Simulation summary

Crystal, Space group, System, Method, Remark, Result
TiMo2Ga, P4/mmm, -, HSE, doubtful, average Fermi velocity 5.629 10⁵ m/s
La2RuSe, P4/mmm, -, DFT-LDA, doubtful, average Fermi velocity 3.296 10⁵ m/s
Zn2PtAg, P4/mmm, -, LAK, doubtful, average Fermi velocity 11.15 10⁵ m/s
La2YCd, P4/mmm, -, r2SCAN+SOC, -, average Fermi velocity 2.647 10⁵ m/s
CaPtZn2, P4/mmm, -, WC, doubtful, average Fermi velocity 7.593 10⁵ m/s
IrPt3, Pm-3m, using the IrRh3 cell parameters, GGA-PBEsol, doubtful, average Fermi velocity 4.037 10⁵ m/s
InGaTe2, P4/mmm, at 3 GPa, DFT-LDA, doubtful, average Fermi velocity 8.020 10⁵ m/s
Ti2S, P-3m1, using the Zr2S cell parameters, optB88-vdW, doubtful, average Fermi velocity 1.870 10⁵ m/s
Ru2AlCu, R-3m, using the Ru2NiCu cell parameters, HSE, -, average Fermi velocity 4.065 10⁵ m/s
Ba2GaAl, R3m, +3% biaxial strain parallel to (0001), SCAN, doubtful, average Fermi velocity 2.522 10⁵ m/s
Zn2InGa, P4/mmm, -, r2SCAN+rVV10, doubtful, average Fermi velocity 11.63 10⁵ m/s
PdNi2Sn, P4/mmm, -, r2SCAN+rVV10, -, average Fermi velocity 1.697 10⁵ m/s
TiNb2Ga, P4/mmm, -, r2SCAN-L, doubtful, average Fermi velocity 2.653 10⁵ m/s
LiCu3, Pmm2, -, GGA-PBEsol, doubtful, average Fermi velocity 7.842 10⁵ m/s
Nb2TiNi, P4mm, -, mBEEF, doubtful, average Fermi velocity 2.027 10⁵ m/s
L12 Pt3Ag, -, -0.8% uniaxial deformation along [001], v2-sregTM, -, average Fermi velocity 4.271 10⁵ m/s
LaCuTe, P-6m2, -, rev-vdW-DF2, doubtful, average Fermi velocity 3.704 10⁵ m/s
Mg2In, I4/mmm, -, optB88-vdW, -, average Fermi velocity 11.55 10⁵ m/s
InCu3, P-6m2, -, r²SCAN, -, average Fermi velocity 8.865 10⁵ m/s; unscreened plasma energy averaged over polarisation directions 7.181 eV; ab-plane unscreened plasma frequency 6.715 eV; ωp ∥ c 8.032 eV; directionally averaged resistivity–mean free path product 10.31 10⁻¹⁶ Ω m²; resistivity–mean free path product in the basal plane 11.12 10⁻¹⁶ Ω m²
ScZr2Al, P4/mmm, -, optPBE-vdW, doubtful, average Fermi velocity 2.270 10⁵ m/s
CaLa3, P-6m2, using the CaY3 cell parameters, GGA-PBEsol, doubtful, average Fermi velocity 2.018 10⁵ m/s
ScAgZnAl, F-43m, +2% biaxial strain parallel to (001), DFT-LDA, -, average Fermi velocity 7.593 10⁵ m/s; strain energy 3.205 meV/atom; mean biaxial stress (tension positive) 1.924 GPa
ZrTiNbAu, P4mm, -, rSCAN, doubtful, average Fermi velocity 3.512 10⁵ m/s
RuAl3, P-3m1, -, SG4, doubtful, average Fermi velocity 5.547 10⁵ m/s
SrAg2In, F-43m, -, rSCAN, doubtful, average Fermi velocity 6.323 10⁵ m/s
Nb2CrMn, Fm-3m, -, r2SCAN+rVV10, doubtful, average Fermi velocity 3.976 10⁵ m/s
CrB-type strontium monosilicide, -, -, r²SCAN, doubtful, average Fermi velocity 3.852 10⁵ m/s
L12 TiPt3, Pm-3m, -, DFT-LDA, -, average Fermi velocity 2.361 10⁵ m/s
YZrLi2, Fm-3m, using the YZrZn2 cell parameters, rev-vdW-DF2, doubtful, average Fermi velocity 2.342 10⁵ m/s
IrRu, Pmmn, -, AM05, doubtful, average Fermi velocity 5.970 10⁵ m/s
Mg2ScAu, P4mm, -, DFT-LDA, doubtful, average Fermi velocity 5.185 10⁵ m/s
Au2CdZn, P4/mmm, -, DFT-LDA, doubtful, average Fermi velocity 13.15 10⁵ m/s